{"formula": "Mg3Sb2As4", "sg": "C2/c", "xc": "r2SCAN+rVV10", "D_calc [g/cm^3]": 4.05, "ΔE vs. competing phases [meV per atom]": 123, "crystal binding energy relative to isolated atoms [eV/atom]": 2.91}
{"formula": "PtBiS₃", "sg": "Pnma, No. 62", "xc": "r2SCAN+rVV10", "D_calc [g/cm^3]": 8.06, "ΔE vs. competing phases [meV per atom]": 115, "crystal binding energy relative to isolated atoms [eV/atom]": 3.93, "DOS at the Fermi level [per eV per atom]": 0.55}
{"formula": "ScB₃S₆", "sg": "P-31c, No. 163", "xc": "r2SCAN+rVV10", "D_calc [g/cm^3]": 1.99, "crystal binding energy relative to isolated atoms [eV/atom]": 4.99}
{"formula": "CaSr₄Si₂", "sg": "P6₃/mmc, No. 194", "xc": "DFT (r2SCAN)", "D_calc [g/cm^3]": 2.72, "ΔE vs. competing phases [meV per atom]": 137, "crystal binding energy relative to isolated atoms [eV/atom]": 2.95, "DOS at the Fermi level [per eV per atom]": 0.59}
{"formula": "SrVO3", "sg": "P-3m1", "xc": "DFT (r2SCAN)", "D_calc [g/cm^3]": 5.31, "ΔE vs. competing phases [meV per atom]": 28, "crystal binding energy relative to isolated atoms [eV/atom]": 6.01, "DOS at the Fermi level [per eV per atom]": 0.25}
{"formula": "GaAuSiF₆", "sg": "R3m, No. 160", "xc": "DFT (r2SCAN)", "D_calc [g/cm^3]": 4.66, "ΔE vs. competing phases [meV per atom]": 285, "crystal binding energy relative to isolated atoms [eV/atom]": 4.27}
{"formula": "NbLi₃O₄", "sg": "C2/m, No. 12", "xc": "DFT (r2SCAN)", "D_calc [g/cm^3]": 3.96, "ΔE vs. competing phases [meV per atom]": 8, "crystal binding energy relative to isolated atoms [eV/atom]": 5.44}
{"formula": "Cs₂Cm₂O₅", "sg": "P2/m, No. 10", "xc": "DFT (r2SCAN)", "D_calc [g/cm^3]": 8.14, "ΔE vs. competing phases [meV per atom]": 32, "crystal binding energy relative to isolated atoms [eV/atom]": 5.00, "DOS at the Fermi level [per eV per atom]": 0.44}
{"formula": "Ga₂SrBaSe₅", "sg": "Pbca, No. 61", "xc": "r2SCAN+rVV10", "D_calc [g/cm^3]": 5.11, "ΔE vs. competing phases [meV per atom]": 16, "crystal binding energy relative to isolated atoms [eV/atom]": 4.14}
{"formula": "W₃Al₂N₆", "sg": "Cmcm, No. 63", "xc": "DFT (r2SCAN)", "D_calc [g/cm^3]": 9.91, "ΔE vs. competing phases [meV per atom]": 99, "crystal binding energy relative to isolated atoms [eV/atom]": 6.31}
{"formula": "NiCu₃O₄", "sg": "P4/mmm, No. 123", "xc": "r2SCAN+U", "D_calc [g/cm^3]": 6.72, "ΔE vs. competing phases [meV per atom]": 135, "DOS at the Fermi level [per eV per atom]": 0.18}
{"formula": "CaNi2H2", "sg": "I4/mmm", "xc": "DFT (r2SCAN)", "D_calc [g/cm^3]": 4.62, "ΔE vs. competing phases [meV per atom]": 161, "crystal binding energy relative to isolated atoms [eV/atom]": 3.45, "DOS at the Fermi level [per eV per atom]": 0.31}
{"formula": "Ni₃CoCr₄V₈", "sg": "Cmmm, No. 65", "xc": "DFT (r2SCAN)", "D_calc [g/cm^3]": 7.16, "ΔE vs. competing phases [meV per atom]": 55, "crystal binding energy relative to isolated atoms [eV/atom]": 4.45, "DOS at the Fermi level [per eV per atom]": 0.78}
{"formula": "BiY₃O₆", "sg": "Cmc2₁, No. 36", "xc": "r2SCAN+rVV10", "D_calc [g/cm^3]": 6.64, "ΔE vs. competing phases [meV per atom]": 85, "crystal binding energy relative to isolated atoms [eV/atom]": 6.47}
{"formula": "Mo₂HfO₆", "sg": "P2₁, No. 4", "xc": "DFT (r2SCAN)", "D_calc [g/cm^3]": 7.45, "ΔE vs. competing phases [meV per atom]": 82, "crystal binding energy relative to isolated atoms [eV/atom]": 6.44, "DOS at the Fermi level [per eV per atom]": 0.07}
{"formula": "Sc₂NiO₅", "sg": "Cmcm, No. 63", "xc": "r2SCAN+U", "D_calc [g/cm^3]": 3.97, "ΔE vs. competing phases [meV per atom]": 186, "DOS at the Fermi level [per eV per atom]": 0.09}
{"formula": "CoGaTaS5", "sg": "P63mc", "xc": "r2SCAN+rVV10", "D_calc [g/cm^3]": 5.42, "ΔE vs. competing phases [meV per atom]": 135, "crystal binding energy relative to isolated atoms [eV/atom]": 4.72, "DOS at the Fermi level [per eV per atom]": 0.21}
{"formula": "LiFeGe", "sg": "P21/m", "xc": "DFT (r2SCAN)", "D_calc [g/cm^3]": 5.15, "ΔE vs. competing phases [meV per atom]": 72, "crystal binding energy relative to isolated atoms [eV/atom]": 3.53, "DOS at the Fermi level [per eV per atom]": 0.25}
{"formula": "Ti2FeN", "sg": "P4/nmm", "xc": "DFT (r2SCAN)", "D_calc [g/cm^3]": 6.14, "ΔE vs. competing phases [meV per atom]": 49, "crystal binding energy relative to isolated atoms [eV/atom]": 5.79, "DOS at the Fermi level [per eV per atom]": 0.31}
{"formula": "MnTi₂Sc", "sg": "I4/mmm, No. 139", "xc": "DFT (r2SCAN)", "D_calc [g/cm^3]": 4.37, "ΔE vs. competing phases [meV per atom]": 18, "crystal binding energy relative to isolated atoms [eV/atom]": 4.20, "DOS at the Fermi level [per eV per atom]": 0.52}
{"formula": "AlSi6", "sg": "Pmm2", "xc": "DFT (r2SCAN)", "D_calc [g/cm^3]": 2.35, "ΔE vs. competing phases [meV per atom]": 25, "crystal binding energy relative to isolated atoms [eV/atom]": 4.49, "DOS at the Fermi level [per eV per atom]": 0.07}
{"formula": "Sc3In2N5", "sg": "Pm", "xc": "DFT (r2SCAN)", "D_calc [g/cm^3]": 5.57, "ΔE vs. competing phases [meV per atom]": 90, "crystal binding energy relative to isolated atoms [eV/atom]": 5.34, "DOS at the Fermi level [per eV per atom]": 0.01}
{"formula": "ScSi₃N₅", "sg": "P2₁/m, No. 11", "xc": "DFT (r2SCAN)", "D_calc [g/cm^3]": 3.40, "ΔE vs. competing phases [meV per atom]": 77, "crystal binding energy relative to isolated atoms [eV/atom]": 6.07}
{"formula": "YKO₂", "sg": "R-3m, No. 166", "xc": "r2SCAN+rVV10", "D_calc [g/cm^3]": 4.20, "ΔE vs. competing phases [meV per atom]": -154, "crystal binding energy relative to isolated atoms [eV/atom]": 5.81}
{"formula": "Cr₂La₃N₆", "sg": "I4/mmm, No. 139", "xc": "DFT-PBEsol", "D_calc [g/cm^3]": 7.01, "ΔE vs. competing phases [meV per atom]": 47, "DOS at the Fermi level [per eV per atom]": 0.40}
{"formula": "MnHg₂F₆", "sg": "Pca2₁, No. 29", "xc": "r2SCAN+U+rVV10", "D_calc [g/cm^3]": 7.74, "ΔE vs. competing phases [meV per atom]": 14, "DOS at the Fermi level [per eV per atom]": 0.04}
{"formula": "TaHf₂MnN₅", "sg": "Cmc2₁, No. 36", "xc": "DFT (r2SCAN)", "D_calc [g/cm^3]": 9.68, "ΔE vs. competing phases [meV per atom]": 63, "crystal binding energy relative to isolated atoms [eV/atom]": 6.71}
{"formula": "AlDy₂FrO₅", "sg": "R32, No. 155", "xc": "DFT (r2SCAN)", "D_calc [g/cm^3]": 7.74, "ΔE vs. competing phases [meV per atom]": 59}
{"formula": "MoScCa₃O₆", "sg": "R-3c, No. 167", "xc": "DFT (r2SCAN)", "D_calc [g/cm^3]": 4.27, "ΔE vs. competing phases [meV per atom]": 124, "crystal binding energy relative to isolated atoms [eV/atom]": 5.98}
{"formula": "LiScMg2Cr4Si4", "sg": "P4mm", "xc": "DFT (r2SCAN)", "D_calc [g/cm^3]": 3.51, "ΔE vs. competing phases [meV per atom]": 106, "crystal binding energy relative to isolated atoms [eV/atom]": 3.69, "DOS at the Fermi level [per eV per atom]": 0.47}
{"formula": "Ta₂Hf₂MgN₆H₂", "sg": "R-3m, No. 166", "xc": "DFT (r2SCAN)", "D_calc [g/cm^3]": 10.29, "crystal binding energy relative to isolated atoms [eV/atom]": 6.22}
{"formula": "Li24Ni9Ge2O25", "sg": "P-31m", "xc": "r2SCAN+U", "D_calc [g/cm^3]": 3.62, "ΔE vs. competing phases [meV per atom]": 84}